Simulation summary

Within scalar-relativistic MP2, a single gas-phase pair of neutral Zr and Cd atoms (lowest state found, impact parameter b = 0, vs. Ecm) (remark: not checked against measurements) is found to have a distance of closest approach at 1 eV of 2.328 Å, a distance of closest approach at 3 eV of 2.094 Å, a distance of closest approach at 10 eV of 1.785 Å, a distance of closest approach at 30 eV of 1.488 Å, a distance of closest approach at 100 eV of 1.179 Å and a distance of closest approach at 300 eV of 0.928 Å.

Within scalar-relativistic MP2, a single gas-phase pair of neutral Li and Ag atoms (lowest state found, impact parameter b = 0, vs. Ecm) (remark: not checked against measurements) is found to have a distance of closest approach at 1 eV of 1.571 Å, a distance of closest approach at 3 eV of 1.437 Å, a distance of closest approach at 10 eV of 1.209 Å, a distance of closest approach at 30 eV of 0.976 Å, a distance of closest approach at 100 eV of 0.720 Å and a distance of closest approach at 300 eV of 0.505 Å.

a single gas-phase pair of neutral C and Co atoms (lowest state found, impact parameter b = 0, vs. Ecm) was studied in scalar-relativistic Hartree-Fock (remark: not checked against measurements), where its distance of closest approach at 3000 eV equals 0.2098 Å.

a single gas-phase pair of neutral In and Cs atoms (lowest state found, impact parameter b = 0, vs. Ecm) was studied in scalar-relativistic CCSD(T) (remark: not checked against measurements), where its distance of closest approach at 1 eV equals 2.593 Å, its distance of closest approach at 3 eV equals 2.321 Å, its distance of closest approach at 10 eV equals 1.962 Å, its distance of closest approach at 30 eV equals 1.626 Å, its distance of closest approach at 100 eV equals 1.280 Å and its distance of closest approach at 300 eV equals 1.010 Å.

a single gas-phase pair of neutral Fe and Cs atoms (lowest state found, impact parameter b = 0, vs. Ecm) was studied in scalar-relativistic ωB97M-V (remark: not checked against measurements), where its distance of closest approach at 1000 eV equals 0.624 Å and its distance of closest approach at 3000 eV equals 0.4484 Å.

a single gas-phase pair of neutral La and Os atoms (lowest state found, impact parameter b = 0, vs. Ecm) was studied in scalar-relativistic MP2 (remark: not checked against measurements; lacks spin-orbit coupling, which matters here; far from CCSD(T), as second order isn't enough), where its distance of closest approach at 1 eV equals 1.706 Å, its distance of closest approach at 3 eV equals 1.674 Å, its distance of closest approach at 10 eV equals 1.589 Å and its distance of closest approach at 30 eV equals 1.446 Å.

an isolated neutral Ir–Ir atom pair (lowest state found, impact parameter b = 0, vs. Ecm) was studied in scalar-relativistic ωB97M-V (remark: not checked against measurements; lacks spin-orbit coupling, which matters here), where its distance of closest approach at 1 eV equals 1.825 Å, its distance of closest approach at 3 eV equals 1.756 Å, its distance of closest approach at 10 eV equals 1.621 Å, its distance of closest approach at 30 eV equals 1.446 Å, its distance of closest approach at 100 eV equals 1.222 Å and its distance of closest approach at 300 eV equals 1.005 Å.

a single gas-phase pair of neutral Zn and W atoms (lowest state found, impact parameter b = 0, vs. Ecm) was studied in scalar-relativistic r²SCAN (remark: not checked against measurements; lacks spin-orbit coupling, which matters here), where its distance of closest approach at 1 eV equals 2.057 Å, its distance of closest approach at 3 eV equals 1.897 Å, its distance of closest approach at 10 eV equals 1.644 Å, its distance of closest approach at 30 eV equals 1.378 Å and its distance of closest approach at 100 eV equals 1.103 Å.